With DFT-PBEsol, we obtain for the (010) surface of La6Te3SeS2 (space group C2/m) (12.9 Å film) an electronic DOS in a window of about ±0.2 eV centered on the Fermi energy of 0.557 states/eV per atom.